compound & symmetry & functional & In quadrupolar coupling magnitude [MHz] & frequency of the uppermost In NQR line [MHz] \\
\hline
VNi$_{9}$In$_{2}$ & P4/mmm & r2SCAN meta-GGA & 11.8 & 1.96 \\